Simulation summary

| compound | system | functional | remark | result |
|---|---|---|---|---|
| Σ5 (210)[001] symmetric tilt grain boundary in θ-CuAl2 | - | RPBE | not checked against measurements | γGB 0.333 J m⁻² |
| Si(100)-(2×1), with one H on each dimer atom | surface Si atom (bonded to 3 Si, and to Al of the adsorbate; 0.1 Å above the adsorbate-free surface's top heavy atom) beside reacted Al(NMe2)3 (turned into C6H19AlN3 (with H from the slab, on Si)), coverage 0.85 per nm² | r²SCAN on r²SCAN+rVV10 geometries | other products may be lower | initial-state Bader charge of Si (no core hole) -0.34 e; q_Bader(Si) with the core hole (hole charge included) -1.48 e |
| a free-standing (001) film of 6 cation layers cut from polar orthorhombic (Pca21) ZrO2 | polar axis c, in-plane lattice relaxed, with areas as cut, with 1 × (OH⁻ added on the positive face and H⁺ added on the negative face) per 27 Å² cell | r²SCAN+rVV10 | not checked against measurements; sensitive to the arrangement of H; the k-mesh can miss a band edge | electron affinity from the bulk CBM at the positive polar surface 2.33 eV; electron affinity (EA) based on the bulk conduction band edge, on the face with negative polarisation charge 2.32 eV |
| gaseous CrF⁻ | anion of: chromium monofluoride | ωB97M-V//ωB97X-D3(BJ) | - | spin multiplicity of the lowest electronic state 5 |
| reaction of MoO₂F₂ with HI to form MoO₂FI and HF in the gas phase | - | ωB97X-D3(BJ) | - | newly formed Mo–I bond distance in product 1 2.58 angstrom; Mayer bond order (MBO) of the newly formed Mo–I bond in the first product 1.11; Hirshfeld charge of Mo in the first product 0.92 e; distance between the newly bonded H and F atoms in the second product 0.93 angstrom; H-F Mayer BO (bond formed, product 2) 0.97 |
| amorphous InGaZnO4 (cooled at 3 K/ps) | O atom (bonded to 2 In and 1 Zn; 2.28 Å from the defect) at an O vacancy holding two H (charge +2; as one H on metal and a hydroxyl; the missing O was bonded to 2 In and 1 Ga; nearest metals Ga at 1.9 Å, In at 2.0 Å, In at 2.3 Å, Ga at 3.3 Å and Zn at 3.6 Å) | HSE06 on r²SCAN geometries | such values missed their lab check; a learned potential made the glass | ¹⁷O NMR quadrupolar coupling parameter C_Q 4.35 MHz |
| SiOCH model surface of methylated a-SiO₂ (2.8 Si-CH₃/nm², 1.4 OH/nm²) | reaction OH* + HCOOH → O2CH* + H2O, lateral cell area: 1.45 nm² | optB88-vdW//r²SCAN+rVV10 | not checked against measurements; one patch of a glass that a learned potential made; the slab may have a lower form | reaction energy with the products still adsorbed, referenced to the separated reactants -0.33 eV; ΔEr for non-interacting reactants going to non-interacting products 0.05 eV; desorption energy E_des of the gas-phase product 0.38 eV |
| bare Mo(110) | ordered monolayer of the carboxylic acid C7H6O2 (R-COOH → RCOO* + ½ H2, R = phenyl), 4.09 molecules per nm², 2 per cell | rev-vdW-DF2 | this kind of calculation missed its lab check; such tilts were far too large; a carboxylate has bent over, and binds through its carbon too | average tail tilt angle from the surface normal 28 degrees |